DFT results

| formula | symmetry | method | result |
|---|---|---|---|
| TlNd3Te2 | C2/m | DFT (r2SCAN) | ρ_calc 7.58 g/cc; E_compound − E_competing phases 5 meV atom⁻¹; N(EF) 0.25 per eV per atom |
| CaMnTeO₆ | P312 | hybrid DFT (HSE06) | net magnetization 0.0 μB per atom |